According to r2SCAN+rVV10, C1 Er2 Te1 (space group R3̄m) (remark: 4f moments left out) has a net spin moment of 0.00 μB per atom.
According to AMSET without the carriers' screening of phonons (r2SCAN's bands fitted to HSE06's, with spin-orbit coupling), Cu2ZnSiSe2S2 (space group C2) has an n-type carrier mobility at 600 K computed with AMSET of 138 cm²/(V s), a maximum n-type power factor at 600 K (AMSET) of 5.8 μW/(cm K²), an n-type Seebeck coefficient S (10¹⁹ cm⁻³, 600 K, AMSET) of -193 uV/K, a maximum figure of merit zT under electron doping at 600 K using an assumed lattice thermal conductivity of 0.28, a second-best-axis μ_n at 600 K computed with AMSET of 143 cm²/(V s) and an electron POP scattering rate at 600 K (undoped crystal) of 53.1 per ps.
According to r2SCAN, Ag₂HgI₄ (silver mercury iodide) (space group P4̄2m) has an optical dielectric constant of 5.20.
According to Boltzmann equation in r2SCAN+rVV10, BiGa2S4 (space group P4/nnc) has a ratio of coherence conductivity κ_c to total lattice thermal conductivity κ_L at room temperature (BTE with the r2SCAN functional) of 4.43 %, an anisotropy factor κ_lat(max)/κ_lat(min) at room temperature from the BTE with the r2SCAN meta-GGA of 2.25, a 300 K lattice thermal conductivity (LTC) in the lowest-κ direction from r2SCAN Boltzmann transport calculations of 3.37 W/m·K, a r2SCAN Boltzmann-equation mean phonon linewidth relative to frequency at room temperature of 1.61 % and a direction-averaged lattice contribution to the thermal conductivity at room temperature from Boltzmann transport theory at the r2SCAN level of 4.78 W/m·K.
According to G₀W₀@r2SCAN, Ba4 O19 Ta6 (space group I23) has a calculated minimum direct G0W0 band gap without excitonic effects of 3.97 eV.
According to r2SCAN, the (001) surface of Ga1 In2 P3 (space group I4̄m2) has a surface energy per unit area of 0.97 J m-2.
According to r2SCAN, SiS₂ (silicon disulfide) (space group P6₃mc) has a r2SCAN electron-phonon coupling constant λ at a doping of 0.1 electrons per atom of 0.36, a r2SCAN logarithmically averaged phonon energy ħω_log with 0.1 added electrons per atom of 28.7 meV, a T_c (anisotropic, r2SCAN, 0.1 e⁻/atom doping) of 0.6 K and a r2SCAN superconducting T_c for n-type doping of 0.1 electrons/atom of 0.6 K.
According to r2SCAN, static, by perturbation theory, Ge2 N3 Na1 (space group Cmc2₁) has a largest static nonlinear optical coefficient d for parallel polarisations of 4.80 pm/V and a powder average of the second-order non-linear coefficient d at zero frequency of 3.57 pm/V.
According to Boltzmann equation in the hybrid HSE06, with Sn's mass set to 47.9, Nb2 O8 Sn1 Zn1 (space group C2/c) (temperature: 300, grain: 20, mass of: Sn, mass: 47.9) has an average lattice thermal conductivity at room temperature for a grain size of 20 nm (BTE, HSE06, atomic mass of one element changed) of 2.48 W/m·K.
At the PBEsol level, C3 N1 Ti4 (space group R3̄m) shows an electron-phonon resistivity at room temperature along the direction of highest conductivity of 11.95 μΩ·cm, a ρ_max/ρ_min over crystal directions of 1.50, an electron-phonon resistivity at 77 K in the Ziman approximation of 0.53 μΩ·cm, a temperature coefficient of the phonon-limited resistivity at room temperature of 0.529 % per K, an electron momentum relaxation time at room temperature (Drude model) of 18.4 fs and a Drude plasma frequency ω_p from PBEsol of 4.45 eV.
At the r2SCAN level, the (110) surface of Ti4Fe (space group I4/m) shows a work function Φ of 3.70 eV.
According to r2SCAN, the (110) surface of AgHg2AlTe4 (space group I-4) (remark: perhaps lowered by a distortion) has a surface energy per unit area of 0.32 J m-2.
According to r2SCAN+rVV10, PbS₂ (lead(IV) sulfide) (space group R3̄m) has a net spin moment of 0.00 μB per atom.
At the r2SCAN level, Ge1 Mg1 O6 Te1 (space group P4₂nm) (temperature: 300) shows a phonon thermal conductivity along the c axis at room temperature from r2SCAN Boltzmann transport calculations of 26.14 W/m·K.
According to PBEsol, Th3Hg2C (space group Pmmn) has a logarithmic average phonon frequency ω_log of 8.0 meV, a London magnetic penetration depth of the defect-free crystal of 70 nm, a superconducting coherence length in the clean limit of 622 nm and a λ × mean-squared phonon energy of 127 meV².
At the r2SCAN level, the (201̄) surface of Mo2 O6 Sc1 (space group P2₁/c) shows a surface energy per unit area of 1.41 J m-2.
According to r2SCAN, Co13 Ir2 (space group P1̄) has a largest atomic magnetic moment of 2.02 μ_B, a net magnetization of 1.78 T, an unsigned degree of spin polarisation at E_F of 60 % and an energy of the lowest non-ferromagnetic order relative to the ferromagnetic state of 55 meV per magnetic atom.
At the HSE06 level, Nb2 O10 Ti1 U1 (space group Fddd) shows a lattice thermal conductivity along the most conductive direction at room temperature from the Boltzmann transport equation with HSE06 of 3.96 W/m·K.
At the r2SCAN level, C2 Ta3 (space group Immm) shows a shear elastic modulus of 147 GPa and a Young's modulus of 373 GPa.
At the r2SCAN level, the (110) surface of Re1 Ti1 W2 (space group F4̄3m) shows a work function Φ of 4.71 eV.
At the GLLB-SC level, Pb2SnO4 (space group P42/mbc) shows a calculated GLLB-SC direct–fundamental gap difference of 0.06 eV.
According to DFT (r2SCAN), chromium orthovanadate-III (start: r²SCAN) has a band gap of the r2SCAN starting point for G0W0 of 2.03 eV.
According to r2SCAN, Ge1 Pt1 Zn1 (space group F4̄3m) has a crystallographic density D_x of 10.68 g/cm^3, a formation energy with respect to competing phases of 31 meV per atom, a cohesive energy of 4.07 eV/atom and a DOS at E_F of 0.39 per eV per atom.
According to r2SCAN+DMFT at 600 K with a fixed double counting, Fe6 Ge6 Tb1 (space group Immm) has a relative change in resistivity for a tenfold reduction in the assumed scattering rate of 18 % and a paramagnetic-state electron thermal conductivity at 600 K from dynamical mean-field theory of 11.6 W/m·K.